Relaxed structures from a DFT study of B on Ga's site next to a vacancy of As in GaAs (F-43m)

They can include metastable forms and reference structures, such as a clean host or a free molecule. Learned potentials proposed many of the starting structures, and made any amorphous part.

A periodic cell (As107BGa107, charge +3), relaxed in HSE06:
215
Lattice="0 0 -17.0037 17.0042 0 0 0 -17.0043 0" pbc="T T T"
Ga 8.51 -14.124 -16.996
Ga 11.225 -5.657 -16.996
Ga 14.215 -2.825 -16.993
Ga 5.679 -0.112 -16.998
As 7.204 -4.131 -15.797
As 1.416 -15.585 -15.592
As 7.059 -15.58 -15.638
As 4.241 -12.748 -15.6
As 9.916 -12.722 -15.59
As 15.606 -12.734 -15.581
As 1.428 -9.907 -15.592
As 7.074 -9.924 -15.59
As 12.754 -9.92 -15.591
As 4.267 -7.069 -15.592
As 9.913 -7.133 -15.593
As 15.591 -7.095 -15.597
As 1.413 -4.262 -15.59
As 12.761 -4.276 -15.634
As 4.202 -1.423 -15.595
As 15.619 -1.42 -15.588
As 12.794 -15.547 -15.536
Ga 8.51 -5.657 -14.28
Ga 5.679 -2.824 -14.282
Ga 2.812 -16.994 -14.16
Ga 0.012 -14.162 -14.17
Ga 5.633 -14.147 -14.164
Ga 11.331 -14.105 -14.176
Ga 2.833 -11.328 -14.169
Ga 8.489 -11.322 -14.164
Ga 14.179 -11.324 -14.169
Ga 0.009 -8.503 -14.168
Ga 5.67 -8.496 -14.176
Ga 11.346 -8.525 -14.16
Ga 2.841 -5.667 -14.176
Ga 14.194 -5.703 -14.161
Ga 0.016 -2.849 -14.162
Ga 14.235 -0.006 -14.176
Ga 8.21 -16.689 -13.858
Ga 11.65 -3.125 -13.857
As 4.243 -15.588 -12.755
As 7.081 -12.753 -12.757
As 1.422 -12.748 -12.752
As 4.255 -9.911 -12.759
As 9.915 -9.92 -12.752
As 15.593 -9.914 -12.751
As 1.425 -7.081 -12.759
As 12.753 -7.094 -12.753
As 7.093 -7.039 -12.805
As 15.588 -4.256 -12.755
As 4.298 -4.242 -12.806
As 1.417 -1.421 -12.751
As 15.601 -15.579 -12.745
As 9.971 -15.547 -12.712
As 12.762 -12.739 -12.745
As 9.872 -4.276 -12.746
As 7.063 -1.465 -12.747
As 12.794 -1.367 -12.712
Ga 8.498 -8.481 -11.364
Ga 5.671 -5.665 -11.355
Ga 2.856 -2.84 -11.364
Ga 5.635 -16.997 -11.315
Ga 2.832 -14.162 -11.328
Ga 14.176 -14.165 -11.33
Ga 8.484 -14.129 -11.295
Ga 0.003 -11.334 -11.333
Ga 5.661 -11.33 -11.335
Ga 11.337 -11.324 -11.327
Ga 2.834 -8.502 -11.337
Ga 14.18 -8.505 -11.326
Ga 0.008 -5.676 -11.333
Ga 11.345 -5.703 -11.312
Ga 14.212 -2.853 -11.294
Ga 8.514 -2.825 -11.291
Ga 0.012 -0.001 -11.327
Ga 11.331 -0.007 -11.271
As 1.422 -15.586 -9.914
As 7.081 -15.59 -9.92
As 12.762 -15.579 -9.905
As 4.253 -12.751 -9.918
As 15.589 -12.751 -9.917
As 9.926 -12.734 -9.9
As 1.418 -9.917 -9.921
As 7.088 -9.908 -9.936
As 12.755 -9.914 -9.913
As 4.256 -7.08 -9.933
As 9.909 -7.095 -9.916
As 15.59 -7.083 -9.917
As 7.081 -4.256 -9.924
As 12.751 -4.256 -9.918
As 1.428 -4.249 -9.935
As 4.242 -1.428 -9.916
As 9.918 -1.42 -9.887
As 15.605 -1.412 -9.901
Ga 8.489 -16.998 -8.488
Ga 0.003 -14.168 -8.499
Ga 5.66 -14.169 -8.496
Ga 11.337 -14.162 -8.49
Ga 2.831 -11.336 -8.502
Ga 8.492 -11.322 -8.489
Ga 14.173 -11.334 -8.499
Ga 0.001 -8.506 -8.502
Ga 5.663 -8.507 -8.513
Ga 11.338 -8.503 -8.493
Ga 2.83 -5.674 -8.512
Ga 8.498 -5.674 -8.504
Ga 14.173 -5.676 -8.494
Ga 0.014 -2.846 -8.488
Ga 5.664 -2.84 -8.504
Ga 11.344 -2.849 -8.487
Ga 2.833 0 -8.494
Ga 14.179 -0.001 -8.49
As 4.254 -15.592 -7.079
As 9.914 -15.585 -7.086
As 15.592 -15.586 -7.081
As 1.418 -12.753 -7.084
As 7.087 -12.768 -7.076
As 12.754 -12.748 -7.081
As 4.251 -9.923 -7.09
As 9.914 -9.907 -7.074
As 15.586 -9.917 -7.084
As 1.412 -7.085 -7.09
As 7.081 -7.092 -7.095
As 12.748 -7.081 -7.077
As 4.244 -4.255 -7.095
As 9.916 -4.262 -7.09
As 15.571 -4.249 -7.074
As 1.428 -1.423 -7.074
As 7.074 -1.419 -7.09
As 12.755 -1.421 -7.085
Ga 11.346 -16.994 -5.69
Ga 2.833 -14.172 -5.669
Ga 14.178 -14.162 -5.671
Ga 0 -11.336 -5.671
Ga 5.662 -11.346 -5.674
Ga 11.337 -11.328 -5.669
Ga 2.824 -8.512 -5.678
Ga 8.49 -8.492 -5.659
Ga 14.169 -8.502 -5.668
Ga 5.646 -5.69 -5.692
Ga 11.331 -5.667 -5.661
Ga 16.994 -5.674 -5.672
Ga 8.485 -2.851 -5.698
Ga 2.843 -2.847 -5.659
Ga 0.008 0 -5.669
Ga 5.668 -0.006 -5.663
Ga 8.496 -14.198 -5.647
Ga 14.142 -2.84 -5.646
As 12.751 -15.587 -4.259
As 9.907 -12.749 -4.262
As 1.412 -9.923 -4.252
As 7.079 -9.927 -4.26
As 4.24 -7.095 -4.262
As 1.407 -4.255 -4.258
As 7.07 -4.266 -4.28
As 9.911 -1.422 -4.3
As 15.59 -1.428 -4.26
As 1.423 -15.592 -4.248
As 7.092 -15.638 -4.206
As 4.254 -12.765 -4.248
As 15.588 -12.751 -4.25
As 12.747 -9.911 -4.247
As 9.914 -7.069 -4.235
As 15.573 -7.08 -4.246
As 12.701 -4.242 -4.204
As 4.265 -1.421 -4.237
Ga 14.192 -16.997 -2.868
Ga 11.342 -14.147 -2.869
Ga 5.646 -8.525 -2.857
Ga 2.81 -5.69 -2.856
Ga 5.652 -2.892 -2.851
Ga 0.006 -14.169 -2.842
Ga 5.669 -14.189 -2.833
Ga 2.829 -11.346 -2.84
Ga 8.496 -11.337 -2.84
Ga 14.171 -11.33 -2.841
Ga 11.33 -8.496 -2.832
Ga 16.993 -8.507 -2.84
Ga 8.444 -5.683 -2.849
Ga 14.151 -5.665 -2.831
Ga -0.002 -2.84 -2.839
Ga 11.224 -2.824 -2.823
Ga 8.508 -0.112 -2.823
Ga 2.84 -0.006 -2.834
As 4.296 -15.638 -1.41
As 9.868 -15.58 -1.443
As 15.587 -15.59 -1.422
As 1.427 -12.768 -1.415
As 7.078 -12.756 -1.424
As 12.749 -12.753 -1.422
As 4.243 -9.927 -1.423
As 9.915 -9.924 -1.429
As 15.57 -9.908 -1.415
As 1.407 -7.092 -1.422
As 7.07 -7.113 -1.432
As 12.701 -7.039 -1.409
As 4.222 -4.266 -1.432
As 15.582 -4.256 -1.422
As 12.76 -1.465 -1.44
As 1.412 -1.419 -1.429
As 9.709 -4.13 -1.298
As 7.205 -1.63 -1.297
B 8.132 -3.206 -0.37
Ga 11.648 -16.689 -0.292
Ga 5.653 -5.683 -0.058
Ga 0.014 -16.998 -0.014
Ga 2.855 -14.198 -0.006
Ga 14.211 -14.129 -0.018
Ga 0.013 -11.322 -0.01
Ga 5.662 -11.336 -0.007
Ga 11.342 -11.322 -0.014
Ga 2.843 -8.493 -0.012
Ga 8.485 -8.531 -0.017
Ga 14.142 -8.481 -0.005
Ga -0.002 -5.674 -0.005
Ga 2.805 -2.852 -0.018

A periodic cell (As107BGa107, charge +2, net moment 1 μB), relaxed in HSE06:
215
Lattice="0 0 -17.0037 17.0042 0 0 0 -17.0043 0" pbc="T T T"
Ga 11.228 -5.641 -16.994
Ga 5.701 -0.097 -16.994
As 7.206 -4.126 -15.796
As 1.417 -15.586 -15.592
As 7.092 -15.603 -15.624
As 4.255 -12.761 -15.595
As 9.917 -12.745 -15.589
As 15.596 -12.743 -15.583
As 1.427 -9.909 -15.591
As 7.077 -9.925 -15.591
As 12.752 -9.92 -15.592
As 4.268 -7.067 -15.594
As 9.912 -7.125 -15.594
As 15.582 -7.085 -15.595
As 1.412 -4.257 -15.59
As 12.745 -4.256 -15.627
As 4.217 -1.421 -15.597
As 15.601 -1.417 -15.588
As 12.775 -15.558 -15.541
Ga 8.512 -5.641 -14.279
Ga 5.703 -2.814 -14.27
Ga 2.82 -16.997 -14.166
Ga 14.219 -16.993 -14.173
Ga 0.012 -14.161 -14.171
Ga 5.664 -14.174 -14.17
Ga 11.346 -14.121 -14.16
Ga 2.841 -11.333 -14.174
Ga 8.498 -11.332 -14.172
Ga 14.181 -11.322 -14.17
Ga 0.007 -8.496 -14.171
Ga 5.674 -8.494 -14.179
Ga 11.344 -8.52 -14.163
Ga 2.845 -5.66 -14.178
Ga 14.177 -5.684 -14.163
Ga 0.008 -2.84 -14.168
Ga 8.454 -16.875 -14.079
Ga 11.56 -3.01 -13.947
As 4.252 -15.591 -12.76
As 7.086 -12.757 -12.762
As 1.426 -12.748 -12.753
As 4.258 -9.911 -12.761
As 9.915 -9.92 -12.754
As 15.595 -9.91 -12.752
As 1.427 -7.076 -12.76
As 12.751 -7.09 -12.755
As 7.096 -7.034 -12.808
As 9.88 -4.256 -12.762
As 15.586 -4.251 -12.758
As 4.302 -4.236 -12.809
As 1.418 -1.419 -12.755
As 7.114 -1.437 -12.794
As 9.966 -15.558 -12.732
As 15.604 -15.575 -12.743
As 12.766 -12.73 -12.741
As 12.791 -1.361 -12.716
Ga 5.674 -17.001 -11.353
Ga 8.5 -8.478 -11.367
Ga 5.673 -5.661 -11.357
Ga 2.861 -2.836 -11.366
Ga 11.334 -16.993 -11.288
Ga 2.839 -14.166 -11.333
Ga 8.491 -14.151 -11.32
Ga 14.177 -14.161 -11.33
Ga 0.005 -11.333 -11.335
Ga 5.668 -11.334 -11.341
Ga 11.337 -11.322 -11.325
Ga 2.836 -8.501 -11.341
Ga 14.178 -8.501 -11.329
Ga 0.006 -5.67 -11.337
Ga 11.343 -5.684 -11.33
Ga 8.503 -2.819 -11.317
Ga 14.2 -2.847 -11.307
Ga 0.013 0.001 -11.329
As 1.425 -15.586 -9.915
As 7.087 -15.593 -9.927
As 12.764 -15.575 -9.903
As 4.256 -12.751 -9.92
As 9.923 -12.743 -9.911
As 15.592 -12.748 -9.915
As 1.42 -9.915 -9.921
As 7.09 -9.908 -9.938
As 12.755 -9.91 -9.912
As 4.257 -7.078 -9.935
As 9.912 -7.085 -9.924
As 15.589 -7.079 -9.917
As 7.084 -4.25 -9.928
As 12.749 -4.251 -9.921
As 1.429 -4.244 -9.937
As 4.261 -1.42 -9.935
As 9.919 -1.417 -9.906
As 15.601 -1.411 -9.906
Ga 8.496 -17.001 -8.496
Ga 0.004 -14.169 -8.498
Ga 5.667 -14.173 -8.502
Ga 11.336 -14.161 -8.49
Ga 2.834 -11.337 -8.504
Ga 8.497 -11.327 -8.495
Ga 14.172 -11.333 -8.497
Ga 0 -8.503 -8.503
Ga 5.665 -8.506 -8.516
Ga 11.336 -8.496 -8.496
Ga 2.831 -5.671 -8.514
Ga 8.499 -5.668 -8.508
Ga 14.17 -5.67 -8.496
Ga 0.011 -2.84 -8.491
Ga 5.666 -2.836 -8.509
Ga 11.338 -2.84 -8.495
Ga 2.843 -0.003 -8.503
Ga 14.178 0.001 -8.49
As 4.257 -15.593 -7.081
As 9.915 -15.586 -7.086
As 15.592 -15.586 -7.077
As 1.419 -12.753 -7.084
As 7.09 -12.769 -7.078
As 12.753 -12.748 -7.077
As 4.252 -9.922 -7.091
As 9.916 -9.909 -7.075
As 15.586 -9.915 -7.082
As 1.413 -7.082 -7.09
As 7.082 -7.088 -7.098
As 12.746 -7.076 -7.076
As 4.245 -4.252 -7.097
As 9.916 -4.257 -7.091
As 15.57 -4.244 -7.073
As 1.427 -1.419 -7.076
As 7.077 -1.418 -7.092
As 12.752 -1.419 -7.085
Ga 11.341 -16.997 -5.683
Ga 2.834 -14.174 -5.669
Ga 14.174 -14.166 -5.664
Ga -0.002 -11.337 -5.669
Ga 5.664 -11.347 -5.675
Ga 11.333 -11.333 -5.661
Ga 2.825 -8.51 -5.678
Ga 8.491 -8.491 -5.661
Ga 14.166 -8.501 -5.666
Ga 5.649 -5.685 -5.692
Ga 11.329 -5.66 -5.658
Ga 16.993 -5.671 -5.672
Ga 2.843 -2.843 -5.66
Ga 8.489 -2.845 -5.691
Ga 0 -0.003 -5.66
Ga 5.672 -0.005 -5.662
Ga 8.499 -14.198 -5.644
Ga 14.14 -2.836 -5.642
As 12.747 -15.591 -4.251
As 1.411 -9.922 -4.251
As 7.081 -9.926 -4.26
As 4.241 -7.092 -4.262
As 1.406 -4.251 -4.257
As 7.071 -4.263 -4.278
As 9.91 -1.421 -4.285
As 1.422 -15.593 -4.246
As 7.094 -15.638 -4.204
As 4.254 -12.766 -4.249
As 9.912 -12.761 -4.248
As 15.586 -12.751 -4.246
As 12.746 -9.911 -4.245
As 9.912 -7.067 -4.235
As 15.571 -7.078 -4.246
As 12.698 -4.236 -4.2
As 4.266 -1.421 -4.237
As 15.572 -1.42 -4.242
Ga 5.648 -8.523 -2.855
Ga 2.811 -5.685 -2.854
Ga 14.154 -17.001 -2.829
Ga 0 -14.173 -2.836
Ga 5.671 -14.188 -2.832
Ga 11.337 -14.174 -2.839
Ga 2.828 -11.347 -2.839
Ga 8.497 -11.338 -2.84
Ga 14.166 -11.334 -2.835
Ga 11.328 -8.494 -2.829
Ga 16.991 -8.506 -2.838
Ga 8.451 -5.673 -2.841
Ga 14.149 -5.661 -2.83
Ga 5.66 -2.883 -2.843
Ga 11.237 -2.814 -2.799
Ga 16.998 -2.836 -2.837
Ga 8.513 -0.097 -2.802
Ga 2.841 -0.005 -2.83
As 4.298 -15.638 -1.408
As 9.883 -15.603 -1.411
As 15.58 -15.593 -1.416
As 1.425 -12.769 -1.413
As 7.079 -12.753 -1.424
As 12.745 -12.757 -1.417
As 4.242 -9.926 -1.422
As 9.916 -9.925 -1.426
As 15.568 -9.908 -1.413
As 1.405 -7.088 -1.421
As 7.071 -7.11 -1.432
As 12.699 -7.034 -1.407
As 4.225 -4.263 -1.432
As 15.579 -4.25 -1.419
As 1.411 -1.418 -1.426
As 12.713 -1.437 -1.389
As 9.71 -4.125 -1.296
As 7.204 -1.627 -1.298
B 8.151 -3.184 -0.352
Ga 5.662 -5.673 -0.052
Ga 0.006 -17.001 -0.007
Ga 11.428 -16.874 -0.049
Ga 2.858 -14.198 -0.004
Ga 14.187 -14.151 -0.011
Ga 8.5 -14.147 -0.003
Ga 0.008 -11.327 -0.006
Ga 5.663 -11.338 -0.006
Ga 11.335 -11.332 -0.005
Ga 2.842 -8.491 -0.012
Ga 8.487 -8.527 -0.016
Ga 14.139 -8.478 -0.003
Ga 16.999 -5.668 -0.004
Ga 2.812 -2.845 -0.014
Ga 14.19 -2.819 0

A periodic cell (As107BGa107, net moment 1 μB), relaxed in HSE06:
215
Lattice="0 0 -17.0037 17.0042 0 0 0 -17.0043 0" pbc="T T T"
Ga 14.14 -14.186 -16.992
Ga 11.321 -11.34 -16.998
Ga 5.755 -0.082 -17.001
Ga 10.941 -0.037 -16.569
As 7.2 -4.137 -15.818
As 1.421 -15.592 -15.591
As 7.156 -15.63 -15.607
As 12.707 -15.584 -15.56
As 4.275 -12.779 -15.594
As 9.919 -12.765 -15.588
As 15.576 -12.762 -15.583
As 1.421 -9.927 -15.591
As 7.078 -9.923 -15.593
As 12.751 -9.918 -15.591
As 4.253 -7.078 -15.6
As 9.909 -7.117 -15.598
As 15.587 -7.086 -15.595
As 12.752 -4.274 -15.625
As 1.417 -4.244 -15.592
As 4.259 -1.422 -15.601
As 15.581 -1.412 -15.583
Ga 8.937 -0.037 -14.565
Ga 8.492 -5.621 -14.297
Ga 5.789 -2.796 -14.267
Ga 14.187 -16.961 -14.192
Ga 0.011 -14.167 -14.172
Ga 5.715 -14.208 -14.19
Ga 2.853 -11.349 -14.181
Ga 8.508 -11.34 -14.185
Ga 14.19 -11.313 -14.168
Ga 0.02 -8.493 -14.172
Ga 5.669 -8.492 -14.183
Ga 11.338 -8.513 -14.169
Ga 14.181 -5.689 -14.16
Ga 2.861 -5.646 -14.183
Ga 0.005 -2.827 -14.175
Ga 2.847 -0.004 -14.184
Ga 11.381 -14.12 -14.126
Ga 11.59 -3.056 -13.916
As 7.303 -1.347 -12.977
As 4.278 -15.6 -12.775
As 9.946 -15.584 -12.799
As 1.434 -12.758 -12.755
As 7.095 -12.759 -12.768
As 4.26 -9.917 -12.763
As 9.915 -9.918 -12.756
As 1.437 -7.064 -12.762
As 12.756 -7.096 -12.751
As 7.096 -7.032 -12.812
As 9.882 -4.274 -12.754
As 4.328 -4.211 -12.825
As 15.59 -4.248 -12.757
As 1.427 -1.415 -12.761
As 15.598 -15.576 -12.744
As 12.781 -12.701 -12.726
As 15.609 -9.904 -12.748
As 12.789 -1.356 -12.718
Ga 5.789 -0.02 -11.461
Ga 8.515 -14.186 -11.367
Ga 8.497 -8.475 -11.373
Ga 5.676 -5.648 -11.366
Ga 2.883 -2.829 -11.375
Ga 8.491 -2.776 -11.379
Ga 11.314 -16.961 -11.32
Ga 2.859 -14.183 -11.344
Ga 14.179 -14.155 -11.328
Ga 0.015 -11.338 -11.335
Ga 5.677 -11.341 -11.349
Ga 11.338 -11.313 -11.317
Ga 2.842 -8.499 -11.346
Ga 14.184 -8.501 -11.323
Ga 0.013 -5.662 -11.336
Ga 11.346 -5.689 -11.325
Ga 14.196 -2.841 -11.311
Ga 0.014 0 -11.338
As 7.096 -4.225 -9.955
As 4.317 -1.4 -9.989
As 1.431 -15.59 -9.921
As 7.103 -15.6 -9.948
As 12.762 -15.576 -9.909
As 4.262 -12.757 -9.925
As 9.924 -12.762 -9.931
As 15.599 -12.749 -9.908
As 1.425 -9.913 -9.921
As 7.092 -9.911 -9.94
As 12.758 -9.904 -9.898
As 4.262 -7.072 -9.941
As 9.912 -7.087 -9.919
As 15.594 -7.072 -9.913
As 1.439 -4.233 -9.939
As 12.749 -4.248 -9.917
As 9.923 -1.412 -9.925
As 15.599 -1.408 -9.908
Ga 0.008 -14.177 -8.494
Ga 5.677 -14.188 -8.518
Ga 11.334 -14.167 -8.492
Ga 2.839 -11.34 -8.507
Ga 8.502 -11.345 -8.51
Ga 14.172 -11.338 -8.488
Ga 0.002 -8.502 -8.5
Ga 5.67 -8.5 -8.52
Ga 11.335 -8.493 -8.482
Ga 2.836 -5.665 -8.516
Ga 14.171 -5.662 -8.489
Ga 8.5 -5.646 -8.519
Ga 0.01 -2.836 -8.492
Ga 5.674 -2.826 -8.523
Ga 11.331 -2.827 -8.498
Ga 2.868 -0.01 -8.529
Ga 8.503 -0.002 -8.504
Ga 14.168 0 -8.489
As 4.261 -15.597 -7.088
As 9.916 -15.592 -7.081
As 15.586 -15.59 -7.072
As 1.419 -12.753 -7.083
As 7.092 -12.779 -7.084
As 12.752 -12.758 -7.068
As 4.253 -9.919 -7.095
As 9.916 -9.927 -7.081
As 15.585 -9.913 -7.078
As 1.414 -7.077 -7.089
As 7.083 -7.075 -7.107
As 12.745 -7.064 -7.065
As 4.249 -4.242 -7.104
As 9.914 -4.244 -7.085
As 15.568 -4.233 -7.064
As 1.421 -1.409 -7.081
As 7.084 -1.418 -7.09
As 12.746 -1.415 -7.075
Ga 2.831 -14.183 -5.672
Ga 5.665 -11.352 -5.681
Ga 17 -11.34 -5.664
Ga 2.827 -8.506 -5.675
Ga 8.493 -8.494 -5.679
Ga 14.161 -8.499 -5.66
Ga 5.658 -5.668 -5.686
Ga 16.991 -5.665 -5.667
Ga 2.836 -2.835 -5.667
Ga 8.49 -2.838 -5.663
Ga 5.672 -0.009 -5.658
Ga 11.323 -0.004 -5.656
Ga 8.496 -14.205 -5.637
Ga 14.162 -14.183 -5.644
Ga 11.326 -11.349 -5.649
Ga 11.324 -5.646 -5.642
Ga 14.131 -2.829 -5.62
Ga 16.978 -0.01 -5.635
As 4.248 -12.768 -4.254
As 7.076 -9.921 -4.272
As 4.239 -7.083 -4.264
As 7.069 -4.262 -4.262
As 1.399 -4.242 -4.254
As 1.414 -15.597 -4.241
As 7.095 -15.644 -4.199
As 12.732 -15.6 -4.224
As 9.913 -12.779 -4.228
As 15.582 -12.757 -4.241
As 1.408 -9.919 -4.249
As 12.744 -9.917 -4.242
As 9.906 -7.078 -4.249
As 15.566 -7.072 -4.241
As 12.682 -4.211 -4.175
As 4.258 -1.428 -4.244
As 9.905 -1.422 -4.244
As 15.518 -1.4 -4.186
Ga 5.65 -8.515 -2.853
Ga 5.668 -14.188 -2.834
Ga 11.317 -14.208 -2.788
Ga 16.989 -14.188 -2.825
Ga 2.822 -11.352 -2.838
Ga 8.494 -11.331 -2.848
Ga 14.158 -11.341 -2.826
Ga 11.324 -8.492 -2.833
Ga 16.987 -8.5 -2.833
Ga 2.817 -5.668 -2.845
Ga 8.482 -5.662 -2.826
Ga 14.14 -5.648 -2.827
Ga 5.685 -2.842 -2.818
Ga 16.983 -2.826 -2.829
Ga 2.845 -0.009 -2.831
Ga 11.24 -2.796 -2.714
Ga 8.506 -0.082 -2.747
Ga 14.045 -0.02 -2.714
As 4.304 -15.644 -1.408
As 15.558 -15.6 -1.399
As 1.419 -12.779 -1.411
As 12.739 -12.759 -1.408
As 7.065 -12.73 -1.437
As 4.231 -9.921 -1.426
As 9.914 -9.923 -1.425
As 15.566 -9.911 -1.41
As 1.395 -7.075 -1.42
As 7.063 -7.101 -1.439
As 12.695 -7.032 -1.407
As 4.24 -4.262 -1.433
As 15.551 -4.225 -1.407
As 1.413 -1.418 -1.419
As 9.9 -15.63 -1.347
As 9.689 -4.137 -1.303
As 7.21 -1.639 -1.293
As 12.53 -1.347 -1.2
B 8.247 -3.099 -0.255
Ga 2.866 -14.205 -0.007
Ga 8.47 -14.15 -0.032
Ga 5.655 -11.331 -0.008
Ga 16.997 -11.345 0
Ga 2.824 -8.494 -0.009
Ga 8.479 -8.515 -0.024
Ga 14.134 -8.475 -0.006
Ga 5.676 -5.662 -0.021
Ga 11.209 -5.621 -0.01
Ga 16.988 -5.646 -0.003
Ga 2.839 -2.838 -0.013
Ga 14.127 -2.776 -0.012
Ga 17.002 -0.001 0.001
